- orthorhombic Nb3WSe2S6(010) (Imm2, #44), top layer 2 S, then NbW: r2SCAN+rVV10 work function φ 6.16 eV
- tetragonal Ru5Al4Ge(001) (P4/mmm, #123), top layer half a layer of Ge, then Ru: r2SCAN work function φ 4.95 eV
- tetragonal TiTe4(100) (P4/mcc, #124), top layer Te, then Te and Ti: r2SCAN+rVV10 work function φ 4.81 eV
- cubic ScZr3N(100) (Pm-3m, #221), top layer Zr2N, then ScZr: r2SCAN work function φ 3.39 eV
- hexagonal Ca5V3O12(O2) (P63/m, #176), (10-11) surface plane, top layer O (out of 4 O), then half a layer of Ca, half a layer of O and CaVO: r2SCAN work function φ 4.24 eV
- monoclinic Cr3Se4(100), top layer Cr, then Se: r2SCAN work function φ 5.50 eV
- hexagonal Ba5Al5Si(0001) (P-6m2, #187), top layer half a layer of Ba, then BaSi: r2SCAN work function φ 2.07 eV
- tetragonal Zr4GeP(001) (P4/mcc, #124), top layer 4 Zr, then GeP: r2SCAN work function φ 4.14 eV
- B2 RhAl(100), top layer half a layer of Rh, then Al: r2SCAN work function φ 4.00 eV
- monoclinic Sc6S5(001) (C2/m, #12), top layer 3 Sc, then 3 S: r2SCAN work function φ 4.02 eV
- hexagonal HfNiGa(10-10) (P-62m, #189), top layer Ga, then Ni: r2SCAN work function φ 4.79 eV
- monoclinic BaCaSb4(10-2) (Pm, #6), top layer Sb, then CaSb: r2SCAN+rVV10 work function φ 3.82 eV
- SrBe13 (Fm-3c), (111) surface, ending in half a plane of Be over 3 Be: r2SCAN work function φ 3.73 eV
- tetragonal U2PtC2(001) (I4/mmm, #139), top layer U, then C: r2SCAN work function φ 2.01 eV
- cubic TiTa3C4(100) (Pm-3m, #221), top layer Ta2C2, then TiTaC2: r2SCAN work function φ 3.53 eV
- orthorhombic NbNiB(110) (Cmcm, #63), top layer Nb, then Ni: r2SCAN work function φ 3.59 eV
- cubic TmNi4Au(110) (F-43m, #216), top layer half a layer of Ni, then TmNi2Au: r2SCAN work function φ 3.91 eV
- tetragonal Zr3Cu4Si6(107) (I4/mmm, #139), top layer Cu, then ZrSi: r2SCAN work function φ 4.43 eV
- ZrNiAl (P-62m), (0001) surface, ending in Zr3Ni over Ni2Al3: r2SCAN work function φ 3.50 eV
- tetragonal Ca5Pt3(110) (I4/mcm, #140), top layer 2 Ca, then Pt: r2SCAN work function φ 2.76 eV
- tetragonal Gd5In3O(001) (I4/mcm, #140), top layer half a layer of Gd, then InO: r2SCAN work function φ 2.48 eV
- cubic Y12Ni6Pb(100) (Im-3, #204), top layer Ni, then 4 Y and Y4Ni4Pb: r2SCAN work function φ 3.26 eV
- orthorhombic Nb4RhIr3(001) (Pmmm, #47), top layer NbRh, then NbIr: r2SCAN work function φ 4.33 eV
- C15 CaAl2(111), top layer 3 Al, then Ca: r2SCAN work function φ 4.39 eV